hydroxylated monoclinic HfO2(-111), with 2.3 terminal OH and 2.3 bridging OH per nm², C atom (in C9H24HfN3O3; bonded to 3 H and N; one of 3 alike) of the adsorbed product of the step O-Hf(NEtMe)3* + O3 → O-Hf(NEtMe)2(NMeCHMe-OOOH)* (earlier: Hf(NEtMe)4 binds at O-H and loses NEtMe as HNEtMe), coverage 0.76 per nm² by PBEsol ΔSCF on r2SCAN+rVV10 geometries (remark: not checked against measurements; the product may have lower forms) -> C 1s binding-energy shift relative to gas-phase Hf(NEtMe)4 (C bonded to 3 H and N), averaged over 4 atoms of this kind 0.00 eV
hydroxylated α-cristobalite SiO2(101) (single silanols, 4.9 OH/nm²), C atom (in C4H11NSi; bonded to 3 H and N; one of 2 alike) of the adsorbed product of the step O-SiMe2(NMe2)* + H → O-SiMe(NMe2)(CH2)* + H2 (earlier: SiMe2(NMe2)2 binds at O-H and loses NMe2 as HNMe2), adsorbate coverage of 0.61 per nm² by r2SCAN ΔSCF on r2SCAN+rVV10 geometries (remark: not checked against measurements; the product may have lower forms) -> C 1s binding energy shift relative to C bonded to 3 H and one N in gas-phase SiMe2(NMe2)2 0.17 eV